Computed values

Compound  Symmetry  System  Functional  Result  expt.
MgPt  P4/mmm  -  r2SCAN meta-GGA  density 11.75 g/cm³; states at Fermi level 0.19 per eV per atom  -
Cd3In  Pm-3m  -  r2SCAN+rVV10  density 8.47 g/cm³; energy above competing phases 26 meV/atom; cohesive energy 1.63 eV/atom; states at Fermi level 0.30 per eV per atom  -
MnCuAl2  P4/mmm  -  r2SCAN meta-GGA  density 5.37 g/cm³; energy above competing phases -2 meV/atom; cohesive energy 3.86 eV/atom; states at Fermi level 0.30 per eV per atom  -
B2 C1 Ce1  R3̄m, rhombohedral  -  r2SCAN meta-GGA  density 6.06 g/cm³; energy above competing phases -29 meV/atom; cohesive energy 6.59 eV/atom; states at Fermi level 0.54 per eV per atom  -
Mg2 O12 Re2 W1  C2/c, monoclinic  -  r2SCAN meta-GGA  density 4.39 g/cm³; energy above competing phases 30 meV/atom; cohesive energy 5.80 eV/atom  -
B2 Hf1 Mo1  Amm2, orthorhombic  -  r2SCAN meta-GGA  density 10.78 g/cm³; energy above competing phases 43 meV/atom; cohesive energy 6.86 eV/atom; states at Fermi level 0.12 per eV per atom  -
B1 Cl2 K5 N2  Immm, orthorhombic  -  r2SCAN meta-GGA  density 2.03 g/cm³; energy above competing phases 59 meV/atom; cohesive energy 3.44 eV/atom  -
hexagonal BaTiO₃  P6₃/mmc, hexagonal  spin-paired calculation  r2SCAN+rVV10  density 5.92 g/cm³; cohesive energy 6.62 eV/atom  BaTiO3 (hexagonal, P63/mmc): density = 5.806 g/cm³
Mg1 O4 S1  Cmcm, orthorhombic  -  r2SCAN meta-GGA  density 3.02 g/cm³; energy above competing phases -79 meV/atom; cohesive energy 4.79 eV/atom  density = 2.93 g/cm³; Mg1 O4 S1 (phase not stated): cohesive energy = 2708.1 kJ/mol (298 K)
Br5 Hg1 Tl3  P4/mmm, tetragonal  -  r2SCAN+rVV10  density 7.31 g/cm³; energy above competing phases 28 meV/atom; cohesive energy 2.50 eV/atom  -
ice XI (H₂O)  -  -  r2SCAN meta-GGA  density 0.98 g/cm³; energy above competing phases -351 meV/atom; cohesive energy 3.55 eV/atom  density = 0.92 g/cm³ (ice XI (orthorhombic)); H2O (ice, P63/mmc): cohesive energy = 977.22 kJ/mol (270 K, enthalpy of atomisation from thermochemical data)
Ca1 Ge1 Se2  R3̄m, rhombohedral  -  r2SCAN meta-GGA  density 4.57 g/cm³; energy above competing phases 119 meV/atom; cohesive energy 3.92 eV/atom  -
Ta1 W2  P3̄m1, trigonal  -  r2SCAN meta-GGA  density 18.45 g/cm³; energy above competing phases 34 meV/atom; cohesive energy 8.05 eV/atom; states at Fermi level 0.40 per eV per atom  -
AuCu3-type YTl₃  Pm3̄m, cubic  -  r2SCAN meta-GGA  density 11.01 g/cm³; energy above competing phases -24 meV/atom; cohesive energy 2.89 eV/atom; states at Fermi level 0.49 per eV per atom  -
Ir1 Sn4 Tc1  P4/mmm, tetragonal  -  DFT (PBE)  density 9.45 g/cm³; energy above competing phases 164 meV/atom; cohesive energy 4.48 eV/atom; states at Fermi level 0.92 per eV per atom  -
Sc2CuH  I-4m2  -  r2SCAN meta-GGA  density 4.26 g/cm³; energy above competing phases 47 meV/atom; cohesive energy 3.95 eV/atom; states at Fermi level 0.54 per eV per atom  -